DFT results

| Formula | Theory | Minimum Ru(ads)-Ru(surf) bond distance [Å] | Longest C-C bond length in the adsorbate [Å] | Longest Ru-C bond length in the adsorbate [Å] |
|---|---|---|---|---|
| Ru(EtCp) adsorbed on Ru(10-11) | rev-vdW-DF2 | 2.48 | 1.52 | 2.32 |